First-principles data

crystal; space group; case; theory; remark; result
CoNi7Ge4Si4; Pm, monoclinic; +2% biaxial strain parallel to (010), zero out-of-plane strain; PBEsol; -; "density of states within about 0.4 eV of the Fermi level 0.319 states/eV per atom; energy relative to the unstrained cell 10.09 meV/atom; mean in-plane stress, positive in tension 6.257 GPa"
Sc2TiFeO6; Amm2, orthorhombic; -; PBE; -; mean electron effective mass 2.14 electron masses
CrAuO2; R-3m, rhombohedral; at a pressure of 10 GPa; PET-OMat-S (machine-learned potential); -; volume 11.9 Å³ per atom
BiSbO2Te2; Cmmm; -; RPBE; doubtful: it includes the strain energy of another functional's geometry; formation energy -0.42 eV per atom